Calculated properties

compound, symmetry, method, remark, E_form [eV/atom], observed
Tl₂BaPtO₄, #119, MACE-MPA-0 (machine-learned potential), -, -1.16, -
In₂Au₄SbBi, #66, rMS-RPBEl, doubtful: it includes the strain energy of another functional's geometry, -0.10, -
AgAl4, R-3m, MACE-MPA-0 (machine-learned potential), -, -0.02, -
2H-ZnS, -, r2SCAN, -, -1.00, ZnS (phase not stated): formation enthalpy = -201 kJ/mol (298 K)
SrPdBr₆, #148, SevenNet-l3i5 (machine-learned potential), -, -0.96, -
YTiCu₆, #25, PBEsol, -, -0.12, -
Si₃N, #65, rev-vdW-DF2, -, 0.57, -
CaAgSb, #187, r2SCAN, -, -0.76, -